Calculated properties

## monoclinic IGZO in #10, Ga self-interstitial, cation-ordered structure, total magnetic moment 0 μB for q = +3 and 1 μB for q = +2, metastable configuration at q = +3
HISS results
remark: the same atoms are lower as another defect; one charge is never the lowest (negative U); from an extrapolated curve; such values missed their lab check
relaxation energy in charge state +2, from the equilibrium geometry of charge state +3: 1.11 eV
Huang–Rhys factor in charge state +2, starting from the geometry of charge state +3: 28

## diamond cubic Si in Fd-3m, As on Si's site next to Se on Si's site, net spin 0 μB at charge +1 and 1 μB at charge 0
HSE results
remark: such values missed their lab check
relaxation energy in charge state +1, from the equilibrium geometry of charge state 0: 0.03 eV
Huang–Rhys factor in charge state +1, starting from the geometry of charge state 0: 1.7
effective mode energy in charge state +1, one-dimensional +1/0 configuration coordinate: 20 meV
relaxation energy in charge state 0, from the equilibrium geometry of charge state +1: 0.03 eV
Huang–Rhys factor in charge state 0, starting from the geometry of charge state +1: 1.7
effective mode energy in charge state 0, one-dimensional +1/0 configuration coordinate: 20 meV

## hexagonal gallium(III) nitride, Mn–vacancy defect pair (Mn_{Ga}–v_{Ga}), total magnetic moment 5 μB for q = 0 and 4 μB for q = -1
r²SCAN results
remark: the spin is unsure; a lower electronic state was found; such values missed their lab check
relaxation energy in charge state 0, from the equilibrium geometry of charge state -1: 0.37 eV
Huang–Rhys factor in charge state 0, starting from the geometry of charge state -1: 9.3
effective mode energy in charge state 0, one-dimensional 0/-1 configuration coordinate: 29 meV
relaxation energy in charge state -1, from the equilibrium geometry of charge state 0: 0.37 eV
Huang–Rhys factor in charge state -1, starting from the geometry of charge state 0: 8.0
effective mode energy in charge state -1, one-dimensional 0/-1 configuration coordinate: 35 meV

## baddeleyite-type hafnium dioxide, Os substituting for Hf, total magnetic moment 1 μB for q = +3 and 2 μB for q = +2
r²SCAN results
remark: from an extrapolated curve; such values missed their lab check
relaxation energy in charge state +3, from the equilibrium geometry of charge state +2: 0.65 eV
Huang–Rhys factor in charge state +3, starting from the geometry of charge state +2: 16

## 4H-SiC in P63mc, vacancy of C next to a vacancy of Si, on the hexagonal site of Si and the quasi-cubic site of C, net spin 1 μB at charge +1 and 2 μB at charge 0
HSE results
remark: the spin is unsure; may be a broken-symmetry spin state; such values missed their lab check
relaxation energy in charge state +1, from the equilibrium geometry of charge state 0: 0.27 eV
Huang–Rhys factor in charge state +1, starting from the geometry of charge state 0: 4.1
effective mode energy in charge state +1, one-dimensional +1/0 configuration coordinate: 53 meV
relaxation energy in charge state 0, from the equilibrium geometry of charge state +1: 0.27 eV
Huang–Rhys factor in charge state 0, starting from the geometry of charge state +1: 4.1
effective mode energy in charge state 0, one-dimensional +1/0 configuration coordinate: 53 meV

## monoclinic ZrO2 in P21/c, Si on Zr's site, net spin 0 μB at charge 0 and 1 μB at charge -1, in a metastable form at charge 0
HSE results
remark: from an extrapolated curve; such values missed their lab check
relaxation energy in charge state -1, from the equilibrium geometry of charge state 0: 1.75 eV
Huang–Rhys factor in charge state -1, starting from the geometry of charge state 0: 61

## corundum (aluminium oxide), interstitial H, total magnetic moment 0 μB for q = +1 and 1 μB for q = 0
DD-r2SCAN results
remark: one charge is never the lowest (negative U); from an extrapolated curve; such values missed their lab check
relaxation energy in charge state 0, from the equilibrium geometry of charge state +1: 4.61 eV

## α-quartz silicon dioxide in #154, B substituting for Si, total magnetic moment 1 μB for q = 0 and 0 μB for q = -1
DD-r2SCAN results
remark: such values missed their lab check
relaxation energy in charge state 0, from the equilibrium geometry of charge state -1: 1.87 eV
relaxation energy in charge state -1, from the equilibrium geometry of charge state 0: 2.73 eV

## hexagonal lanthanum(III) oxide, Zn substituting for La, total magnetic moment 1 μB for q = 0 and 0 μB for q = -1
HISS results
remark: the same atoms are lower as another defect; such values missed their lab check
relaxation energy in charge state 0, from the equilibrium geometry of charge state -1: 1.14 eV
Huang–Rhys factor in charge state 0, starting from the geometry of charge state -1: 41
effective mode energy in charge state 0, one-dimensional 0/-1 configuration coordinate: 23 meV
relaxation energy in charge state -1, from the equilibrium geometry of charge state 0: 1.25 eV
Huang–Rhys factor in charge state -1, starting from the geometry of charge state 0: 42
effective mode energy in charge state -1, one-dimensional 0/-1 configuration coordinate: 25 meV

## beta-gallia, Ga self-interstitial, total magnetic moment 0 μB for q = +3 and 1 μB for q = +2
HSE results
remark: one charge is never the lowest (negative U); such values missed their lab check
relaxation energy in charge state +3, from the equilibrium geometry of charge state +2: 1.58 eV
Huang–Rhys factor in charge state +3, starting from the geometry of charge state +2: 41
effective mode energy in charge state +3, one-dimensional +3/+2 configuration coordinate: 34 meV
effective mode energy in charge state +2, one-dimensional +3/+2 configuration coordinate: 34 meV

## zinc-blende Si0.5Ge0.5, Y substituting for Si, chemically ordered alloy, total spin moment of 1 μ_B in the 0 charge state and 0 μ_B in the -1 charge state
DD-r2SCAN results
remark: such values missed their lab check
relaxation energy in charge state 0, from the equilibrium geometry of charge state -1: 0.19 eV
Huang–Rhys factor in charge state 0, starting from the geometry of charge state -1: 25
effective mode energy in charge state 0, one-dimensional 0/-1 configuration coordinate: 7 meV
relaxation energy in charge state -1, from the equilibrium geometry of charge state 0: 0.13 eV
Huang–Rhys factor in charge state -1, starting from the geometry of charge state 0: 13
effective mode energy in charge state -1, one-dimensional 0/-1 configuration coordinate: 10 meV

## zircon-type hafnium orthosilicate, O vacancy defect, total magnetic moment 0 μB for q = +2 and 1 μB for q = +1
r²SCAN results
remark: one charge is never the lowest (negative U); such values missed their lab check
relaxation energy in charge state +2, from the equilibrium geometry of charge state +1: 2.45 eV
relaxation energy in charge state +1, from the equilibrium geometry of charge state +2: 2.19 eV

## β-silicon nitride, Si self-interstitial, total magnetic moment 0 μB for q = 0 and 1 μB for q = -1
DD-r2SCAN results
remark: the spin is unsure; a lower electronic state was found; such values missed their lab check
relaxation energy in charge state 0, from the equilibrium geometry of charge state -1: 1.31 eV
relaxation energy in charge state -1, from the equilibrium geometry of charge state 0: 1.60 eV

## HfZrO4 in Pc, Pt on Hf's site, net spin 1 μB at charge -3 and 0 μB at charge -4
DD-r2SCAN results
remark: it has rearranged away from the named sites; one charge is never the lowest (negative U); such values missed their lab check
relaxation energy in charge state -3, from the equilibrium geometry of charge state -4: 1.57 eV
relaxation energy in charge state -4, from the equilibrium geometry of charge state -3: 1.59 eV